Simulation summary

r2SCAN+rVV10 run on UTl2Te2Br2 (space group No. 2) finished: V/N = 36.2 Å³ per atom
DFT (r2SCAN) run on Al2CsP5O16 (space group No. 7) finished: cesium electric field gradient (Vzz) = 5.43 ×10²¹ V/m², (Vxx − Vyy)/Vzz at the Cs site = 0.64, size of the Cs NMR quadrupolar coupling CQ = 0.450 MHz, max. NQR freq. (Cs) = 0.092 MHz
r2SCAN+U run on copper(II) niobate (CuNb2O6) (space group No. 12) finished: copper electric field gradient (Vzz) = 16.1 ×10²¹ V/m², (Vxx − Vyy)/Vzz at the Cu site = 0.52, size of the Cu NMR quadrupolar coupling CQ = 85.5 MHz, max. NQR freq. (Cu) = 44.6 MHz, niobium electric field gradient (Vzz) = 7.31 ×10²¹ V/m², (Vxx − Vyy)/Vzz at the Nb site = 0.70
DFT (r2SCAN) run on Ni8Mg (space group No. 139) finished: V/N = 11.1 Å³ per atom
r2SCAN+U+rVV10 run on Cs3Mo2Br9 (space group P63/mmc) finished: compression modulus = 15 GPa
r2SCAN+rVV10 shifted to the HSE06 gap run on CdTl2SiSe4 (space group No. 121) finished: n∞ = 2.85, electronic dielectric constant = 8.11, real refractive index (589 nm) = 3.33, Δn (long-wavelength limit) = 0.089, 589 nm birefringence = 0.070, photon energy hν at the 1 per micron onset of direct absorption = 2.07 eV
r2SCAN+U run on BiMn(BO3)2 (space group P-1) finished: mean local plus induced spin moment per Mn atom = 4 μB
r2SCAN+rVV10 run on Pb2In3PaSe6 (space group C2/m) finished: minimum Pa–Se interatomic distance = 2.78 Å, minimum Pb–Se interatomic distance = 3.05 Å, minimum In–Se interatomic distance = 3.11 Å